DFT results

| Compound | Theory | Favoured charge state q for E_F in the middle of the gap [e] |
|---|---|---|
| vanadium on Ti's site in free-standing monolayer TiS3 | r²SCAN+rVV10 | 0.00 |
| C on S's site in free-standing monolayer WS2 (2H) under 2% biaxial compression | rev-vdW-DF2 | 0.00 |